Computed values

low-density amorphous InGaZnO4 (5.53 g/cm³), Ga atom (bonded to 5 O; 3.40 Å from the defect) at an O vacancy holding one H (charge -1; as H on metal; the missing O was bonded to 1 Ga and 2 Zn; nearest metals Zn at 1.8 Å, Zn at 2.5 Å, Ga at 2.7 Å, Zn at 3.4 Å and Ga at 3.8 Å); DFT-r2SCAN (remark: such values missed their lab check; a learned potential made the glass; metals trap two of the electrons, and in HSE06 such forms are almost never as stable as charge +1); quadrupole coupling C_Q of ⁷¹Ga -14.8 MHz; field-gradient asymmetry η 0.78
amorphous indium gallium zinc oxide with an atomic ratio of In:Ga:Zn = 2:2:1, Ga atom (bonded to 4 O; 2.89 Å from the defect) at interstitial H (charge +1; as a hydroxyl; nearest metals Zn at 2.4 Å, In at 2.6 Å, In at 2.7 Å, Zn at 2.8 Å and Ga at 2.9 Å); DFT-r2SCAN (remark: such values missed their lab check; a learned potential made the glass); quadrupole coupling C_Q of ⁷¹Ga 20.4 MHz; field-gradient asymmetry η 0.79
amorphous Ga-Zn oxide (Ga:Zn = 5:1), Ga atom (bonded to 5 O; 2.59 Å from the defect) at an O vacancy holding two H (charge +2; as one H on metal and a hydroxyl; the missing O was bonded to 2 Ga and 2 Zn; nearest metals Ga at 1.8 Å, Zn at 2.2 Å, Ga at 2.3 Å, Zn at 2.5 Å and Ga at 3.2 Å); DFT-r2SCAN (remark: such values missed their lab check; a learned potential made the glass); quadrupole coupling C_Q of ⁷¹Ga 8.4 MHz; field-gradient asymmetry η 0.25
amorphous indium gallium zinc oxide with an atomic ratio of In:Ga:Zn = 1:1:4, Ga atom (bonded to 4 O; 3.00 Å from the defect) at an O vacancy holding one H (charge +1; as H on metal; the missing O was bonded to 1 In and 2 Zn; nearest metals Zn at 1.8 Å, In at 2.0 Å, Zn at 3.0 Å, Zn at 3.1 Å and Ga at 3.1 Å); DFT-r2SCAN (remark: such values missed their lab check; a learned potential made the glass); quadrupole coupling C_Q of ⁷¹Ga 21.8 MHz; field-gradient asymmetry η 0.31
amorphous indium gallium zinc oxide with an atomic ratio of In:Ga:Zn = 2:3:1, Ga atom (bonded to 4 O; 3.60 Å from the defect) at interstitial H (charge +1; as a hydroxyl; nearest metals Ga at 2.4 Å, In at 2.4 Å, Zn at 2.5 Å, Ga at 2.6 Å and Ga at 2.9 Å); DFT-r2SCAN (remark: such values missed their lab check; a learned potential made the glass); quadrupole coupling C_Q of ⁷¹Ga -10.0 MHz; field-gradient asymmetry η 0.39
amorphous indium gallium zinc oxide with an atomic ratio of In:Ga:Zn = 1:3:2, Ga atom (neighbours O at 1.79, 1.81, 1.87 and 2.11 Å; nearest metal Ga at 3.13 Å; 3.92 Å from the defect) at an O vacancy (charge +2; the missing O was bonded to 3 Ga; nearest metals Ga at 1.9 Å, Ga at 1.9 Å, Ga at 2.4 Å, Zn at 2.7 Å and Zn at 3.1 Å); DFT-r2SCAN (remark: such values missed their lab check; a learned potential made the glass; the sign means little, as η is near 1); quadrupole coupling C_Q of ⁷¹Ga 25.0 MHz; field-gradient asymmetry η 0.97
Ga2O3 (amorphous), Ga atom (bonded to 5 O; 3.72 Å from the defect) at interstitial H (charge -1; as H on metal; nearest metals Ga at 1.6 Å, Ga at 2.0 Å, Ga at 2.7 Å, Ga at 2.8 Å and Ga at 3.2 Å); DFT-r2SCAN (remark: such values missed their lab check; a learned potential made the glass; usually not the lowest form at this charge); quadrupole coupling C_Q of ⁷¹Ga -9.2 MHz; field-gradient asymmetry η 0.49
amorphous indium gallium zinc oxide with an atomic ratio of In:Ga:Zn = 1:2:1, Ga atom (bonded to 4 O; 3.94 Å from the defect) at interstitial H (charge -1; as H on metal; nearest metals Zn at 1.7 Å, In at 2.0 Å, In at 2.6 Å, Zn at 3.0 Å and Ga at 3.1 Å); LAK on r2SCAN geometries (remark: such values missed their lab check; a learned potential made the glass; usually not the lowest form at this charge); quadrupole coupling C_Q of ⁷¹Ga -11.4 MHz
amorphous indium gallium zinc oxide with an atomic ratio of In:Ga:Zn = 4:2:3, Ga atom (neighbours O at 1.82, 1.91 and 1.95 Å; H at 1.57 Å; nearest metal Zn at 2.97 Å; 1.57 Å from the defect) at an O vacancy holding one H (charge -1; as H on metal; the missing O was bonded to 1 In, 1 Ga and 1 Zn; nearest metals Zn at 1.8 Å, In at 1.8 Å, In at 2.8 Å, In at 2.9 Å and Ga at 3.1 Å); DFT-r2SCAN (remark: such values missed their lab check; a learned potential made the glass; metals trap two of the electrons, and in HSE06 such forms are almost never as stable as charge +1); quadrupole coupling C_Q of ⁷¹Ga -24.5 MHz; field-gradient asymmetry η 0.80
amorphous ternary oxide containing indium and gallium in a mole ratio of 1 to 1, Ga atom (bonded to 4 O; 2.35 Å from the defect) at an O vacancy (charge +2; the missing O was bonded to 1 In and 2 Ga; nearest metals Ga at 2.3 Å, Ga at 2.3 Å, Ga at 2.6 Å, Ga at 2.8 Å and In at 3.1 Å); DFT-r2SCAN (remark: such values missed their lab check; a learned potential made the glass); quadrupole coupling C_Q of ⁷¹Ga 13.3 MHz; field-gradient asymmetry η 0.64
amorphous indium gallium zinc oxide with an atomic ratio of In:Ga:Zn = 1:1:2, Ga atom (bonded to 4 O; 3.43 Å from the defect) at interstitial H (charge -1; as H on metal; nearest metals Zn at 1.7 Å, Ga at 1.7 Å, Zn at 2.9 Å, Zn at 3.0 Å and In at 3.3 Å); HSE06 on r2SCAN geometries (remark: such values missed their lab check; a learned potential made the glass; usually not the lowest form at this charge; includes a lasting rearrangement of the glass); quadrupole coupling C_Q of ⁷¹Ga 14.0 MHz
amorphous indium gallium zinc oxide with an atomic ratio of In:Ga:Zn = 1:4:1, Ga atom (bonded to 4 O; 3.60 Å from the defect) at an O vacancy holding one H (charge +1; as H on metal; the missing O was bonded to 3 Ga; nearest metals Ga at 1.8 Å, Ga at 2.0 Å, Ga at 2.1 Å, Ga at 2.8 Å and Ga at 3.4 Å); LAK on r2SCAN geometries (remark: such values missed their lab check; a learned potential made the glass); quadrupole coupling C_Q of ⁷¹Ga -17.0 MHz
amorphous indium gallium zinc oxide with an atomic ratio of In:Ga:Zn = 3:2:1, Ga atom (neighbours O at 1.77, 1.85, 1.87 and 1.89 Å; nearest metal Zn at 2.78 Å; 3.78 Å from the defect) at interstitial H (charge +1; as a hydroxyl; nearest metals In at 2.4 Å, In at 2.6 Å, Ga at 2.6 Å, Ga at 2.6 Å and Zn at 2.7 Å); LAK on r2SCAN geometries (remark: such values missed their lab check; a learned potential made the glass); quadrupole coupling C_Q of ⁷¹Ga -28.8 MHz; field-gradient asymmetry η 0.23
amorphous indium gallium zinc oxide with an atomic ratio of In:Ga:Zn = 3:1:2, Ga atom (bonded to 5 O; 2.43 Å from the defect) at an O vacancy holding two H (charge +2; as one H on metal and a hydroxyl; the missing O was bonded to 2 In and 1 Ga; nearest metals In at 2.1 Å, In at 2.4 Å, Ga at 2.4 Å, Ga at 3.2 Å and Zn at 3.5 Å); LAK on r2SCAN geometries (remark: such values missed their lab check; a learned potential made the glass); quadrupole coupling C_Q of ⁷¹Ga 19.4 MHz
amorphous indium gallium zinc oxide with an atomic ratio of In:Ga:Zn = 4:1:1, Ga atom (bonded to 4 O at 1.79 to 1.87 Å), defect-free, quenched sample 1; r2SCAN with semicore states (remark: such values missed their lab check; a learned potential made the glass); quadrupole coupling C_Q of ⁷¹Ga 13.7 MHz
amorphous In-Ga-Zn oxide (In:Ga:Zn = 1:3:6), Ga atom (bonded to 4 O; 2.49 Å from the defect) at an O vacancy (charge +2; the missing O was bonded to 1 Ga and 3 Zn; nearest metals Zn at 2.1 Å, Zn at 2.4 Å, Ga at 2.5 Å, Ga at 2.9 Å and Zn at 3.2 Å); DFT-r2SCAN (remark: such values missed their lab check; a learned potential made the glass; the structure isn't a minimum in HSE06; includes a lasting rearrangement of the glass; the sign means little, as η is near 1); quadrupole coupling C_Q of ⁷¹Ga -9.5 MHz; field-gradient asymmetry η 0.91
amorphous Ga-Zn oxide (Ga:Zn = 1:2), Ga atom (bonded to 4 O; 3.04 Å from the defect) at an O vacancy holding two H (charge +2; as one H on metal and a hydroxyl; the missing O was bonded to 2 Ga and 1 Zn; nearest metals Ga at 1.8 Å, Ga at 1.9 Å, Zn at 2.3 Å, Zn at 2.7 Å and Zn at 3.6 Å); DFT-r2SCAN (remark: such values missed their lab check; a learned potential made the glass); quadrupole coupling C_Q of ⁷¹Ga 11.6 MHz; field-gradient asymmetry η 0.76
amorphous indium gallium zinc oxide with an atomic ratio of In:Ga:Zn = 5:1:3, Ga atom (bonded to 5 O at 1.86 to 2.09 Å), defect-free, quenched sample 3; LAK on r2SCAN geometries (remark: such values missed their lab check; a learned potential made the glass); quadrupole coupling C_Q of ⁷¹Ga -25.1 MHz